When the reaction MoCl5 → MoCl4* + Cl* at a full inhibitor layer of 1,3-diisopropylimidazol-2-ylidene (bound by IiPr → C9H15N2* + ½ H2; 1.7 per nm²), less one molecule per cell, on bare TiN(100) slab (surface cell area 1.78 nm², p = 10 Pa) is calculated with transition-state theory on optB88-vdW//r2SCAN+rVV10 (remark: not checked against measurements; its electronic state is in doubt; with estimated vibrations), the Arrhenius activation energy of the reaction from the adsorbed state (400 °C) is 0.82 eV, the log10 of the rate constant of the reaction from the adsorbed state in s⁻¹ (400 °C) is 7.0, the log10 of the reverse rate constant in s⁻¹ (400 °C) is 5.9 and the log10 of the forward rate per site in s⁻¹, ignoring the reverse reaction (400 °C) is 4.1.
We ran rev-vdW-DF2//r2SCAN+rVV10 on bis(ethylcyclopentadienyl)ruthenium adsorbed on a full inhibitor layer of pinacolborane (bound by HBpin → BC6H12O2* + ½ H2; 2.5 per nm²) on clean ruthenium (0001) surface (1.57 nm² periodic slab model) (remark: not checked against measurements) and found that its molecular adsorption energy (negative if bound) is -0.55 eV.
When MoO2Cl2 adsorbed on a full inhibitor layer of butanethiol (bound by BuSH + F* → C4H9S* + HF; 4.2 per nm²) on amorphous HfO2 with 6.7 F per nm² (1.19 nm² cell) is calculated with HSE06-D3(BJ)//r2SCAN+rVV10 (remark: not checked against measurements; one patch of a glass that a learned potential made; the slab has a lower form), the molecular adsorption energy (negative if bound) is -1.19 eV.
When HfCl4 adsorbed on a full inhibitor layer of (dimethylamino)trimethylsilane (bound by SiMe3(NMe2) + H* → SiC3H9* + C2H7N; 2.5 per nm²) on α-cristobalite SiO2(101) with 4.9 single silanols per nm² (1.63 nm² cell, gas at 10 Pa) is calculated with transition-state theory on ωB97M-V//r2SCAN+rVV10 (remark: not checked against measurements; with estimated vibrations), the log10 of the equilibrium fractional coverage by the intact molecule, ignoring reactions (250 °C) is -9.4.